Calculated properties

formula & symmetry & functional & remark & ΔE$_{mix}$ vs. P21/m PbSnSe$_{2}$ and P21/m PbSnTe$_{2}$ [meV/atom] \\
\hline
Pb2Sn2TeSe3 & Cm & rev-vdW-DF2 & doubtful: the cell and its end members may not have kept one structure & 27.87 \\